First-principles data

transition-state theory on r2SCAN+rVV10 predicts that the reaction O-H* + MoCl5 → O-MoCl4* + HCl at a full inhibitor layer of pinacolborane (bound by HBpin + H* → BC6H12O2* + H2; 2.8 per nm²), less one molecule per cell, on amorphous SiO2 film surface with an areal OH density of 4.1/nm² (surface cell area 1.45 nm², p = 10 Pa) (remark: not checked against measurements; one patch of a glass that a learned potential made; the slab has a lower form; with estimated vibrations) has an activation energy of the reaction from the adsorbed state, from the local Arrhenius slope at 400 °C of 0.91 eV, a log10(ν / s⁻¹) of the reaction out of the adsorbed state at 400 °C of 12.1, a log10 of the surface reaction rate constant relative to the adsorbed state, k in s⁻¹, T = 400 °C of 5.3, a common logarithm of the rate coefficient for the reverse process (per second) at 400 °C of 8.8, an Arrhenius activation energy of the gaseous product's desorption step, 400 °C of 0.32 eV and a log10 A (s⁻¹) for desorption of the gaseous product at 400 °C of 14.3.

transition-state theory on rev-vdW-DF2//r2SCAN+rVV10 predicts that the reaction HfCp(NMe2)3 → Hf(C5H5)(NMe2)2* + NMe2* (HfCp(NMe2)3 = (cyclopentadienyl)tris(dimethylamido)hafnium) at a full inhibitor layer of butanoic acid (bound by nPrCOOH → C4H7O2* + ½ H2; 6.3 per nm²) on clean Ru(0001) surface (surface cell area 1.57 nm², p = 10 Pa) (remark: not checked against measurements; a surface atom is drawn up, over an unknown barrier; an inhibitor lifts off the surface, over an unknown barrier; from a constrained structure, not a true saddle; includes a rearrangement of the surface; its electronic state is in doubt; the inhibitors move aside, over an unknown barrier; with estimated vibrations) has an activation energy of the reaction from the adsorbed state, from the local Arrhenius slope at 250 °C of 6.07 eV, a log10 of the surface reaction rate constant relative to the adsorbed state, k in s⁻¹, T = 250 °C of -50.1 and a base-10 logarithm of the reactive sticking coefficient, 250 °C of -65.1.

transition-state theory on optB88-vdW//r2SCAN+rVV10 predicts that the reaction N-H* + HfCp(OMe)3 → N-Hf(C5H5)(OMe)2* + MeOH (HfCp(OMe)3 = (cyclopentadienyl)trimethoxohafnium) on NH2/NH-terminated amorphous Si3N4 (4.3 NH2/nm², 4.3 NH/nm²) (surface cell area 1.16 nm², p = 10 Pa) (remark: r2SCAN+rVV10 missed its lab check on sticking probabilities; its edge-sharing tetrahedra may be unusually reactive; one patch of a glass that a learned potential made; the slab has a lower form) has an activation energy of the reaction from the adsorbed state, from the local Arrhenius slope at 250 °C of 0.58 eV, a log10 of the surface reaction rate constant relative to the adsorbed state, k in s⁻¹, T = 250 °C of 7.7, a common logarithm of the rate coefficient for the reverse process (per second) at 250 °C of 12.8 and a base-10 logarithm of the reactive sticking coefficient, 250 °C of -3.8.

transition-state theory on rev-vdW-DF2//r2SCAN+rVV10 gives the reaction O-H* + AlMe2(OiPr) → O-AlMe(OiPr)* + CH4 (AlMe2(OiPr) = isopropoxodimethylaluminium) at a full inhibitor layer of bis(dimethylamino)dimethylsilane (bound by SiMe2(NMe2)2 + H* → SiC4H12N* + C2H7N; 1.8 per nm²) on amorphous Al2O3 film surface with an areal OH density of 7.2/nm² (surface cell area 1.11 nm², p = 10 Pa) (remark: not checked against measurements; one patch of a glass that a learned potential made; the slab has a lower form; with estimated vibrations) an activation energy of the reaction from the adsorbed state, from the local Arrhenius slope at 250 °C of 0.96 eV, a log10 of the surface reaction rate constant relative to the adsorbed state, k in s⁻¹, T = 250 °C of 3.8, a common logarithm of the rate coefficient for the reverse process (per second) at 250 °C of -4.4 and a base-10 logarithm of the reactive sticking coefficient, 250 °C of -1.7.

transition-state theory on optB88-vdW//r2SCAN+rVV10 predicts that the reaction O-H* + MoOCl4 → O-MoOCl3* + HCl on amorphous TiO2 film surface with an areal OH density of 4.1/nm² (surface cell area 1.46 nm², p = 10 Pa) (remark: r2SCAN+rVV10 missed its lab check on sticking probabilities; a lower path may exist; one patch of a glass that a learned potential made; with estimated vibrations) has an activation energy of the reaction from the adsorbed state, from the local Arrhenius slope at 250 °C of 0.44 eV, a log10 of the surface reaction rate constant relative to the adsorbed state, k in s⁻¹, T = 250 °C of 8.3, a common logarithm of the rate coefficient for the reverse process (per second) at 250 °C of 6.8 and a base-10 logarithm of the reactive sticking coefficient, 250 °C of -0.1.

transition-state theory on r2SCAN+rVV10 predicts that the reaction [C5H7O2]* + AlMe2(OiPr) → Me* + [C5H7O2]AlMe(OiPr)* (AlMe2(OiPr) = isopropoxodimethylaluminium) at a full inhibitor layer of acetylacetone (enol) (bound by Hacac → C5H7O2* + ½ H2; 2.7 per nm²) on bare W(110) (1.48 nm² cell, gas at 10 Pa) (remark: not checked against measurements; from a constrained structure, not a true saddle; with estimated vibrations) has an activation energy of the reaction from the adsorbed state, from the local Arrhenius slope at 250 °C of 0.77 eV, a log10(ν / s⁻¹) of the reaction out of the adsorbed state at 250 °C of 10.7, a log10 of the surface reaction rate constant relative to the adsorbed state, k in s⁻¹, T = 250 °C of 3.3, a common logarithm of the rate coefficient for the reverse process (per second) at 250 °C of 3.5 and a log10 of the forward rate per site in s⁻¹ at 250 °C, ignoring the reverse reaction of -5.3.

transition-state theory on HSE06-D3(BJ)//r2SCAN+rVV10 gives the reaction C4H9S* + H2O → BuSH + OH* at a full inhibitor layer of butanethiol (bound by BuSH + OH* → C4H9S* + H2O; 3.3 per nm²) on amorphous HfO2 film surface with an areal OH density of 6.7/nm² (surface cell area 1.19 nm², p = 10 Pa) (remark: r2SCAN+rVV10 missed its lab check on layers' densities and losses; an upper limit; from a constrained structure, not a true saddle; one patch of a glass that a learned potential made; with estimated vibrations) an activation energy of the reaction from the adsorbed state, from the local Arrhenius slope at 250 °C of 0.94 eV, a log10 of the surface reaction rate constant relative to the adsorbed state, k in s⁻¹, T = 250 °C of 5.9 and a base-10 logarithm of the reactive sticking coefficient, 250 °C of -6.1.

transition-state theory on optB88-vdW//r2SCAN+rVV10 predicts that the reaction C6H9* + H2 → hexyne + H* at a full inhibitor layer of 3-hexyne (bound by hexyne → C6H9* + ½ H2; 3.3 per nm²) on bare Mo(110) (1.54 nm² cell, gas at 10 Pa) (remark: r2SCAN+rVV10 missed its lab check on layers' densities and losses; a lower path may exist; the reference surface relaxed to a lower form; the saddle covers only part of the step; the saddle may be that of another motion; the top comes before the co-reactant splits) has an activation energy of the reaction from the adsorbed state, from the local Arrhenius slope at 250 °C of 0.53 eV, a log10 of the surface reaction rate constant relative to the adsorbed state, k in s⁻¹, T = 250 °C of 8.4, a common logarithm of the rate coefficient for the reverse process (per second) at 250 °C of 1.1 and a base-10 logarithm of the reactive sticking coefficient, 250 °C of -12.6.